orthorhombic Sn$_3$GeO$_8$ (space group Pmmm), Bi$_{Sn}$ (site 3 of 3), 1-in-6 replacement by PBE+D3(BJ) (remark: doubtful: the moment doesn't fit the electron count, so bands are partly filled on this k-mesh) => total magnetic moment per cell 0.555 μ_B, largest single-site spin moment (m$_{max}$) 0.110 μ_B